BiLi4Nb2O12Ta [#146]
functional: DFT (PBE)
remark: doubtful: it includes the strain energy of another functional's geometry
alloy formation enthalpy from the R3 parent compounds Li2TaNbO6 and Li2BiNbO6: 3.161 meV/atom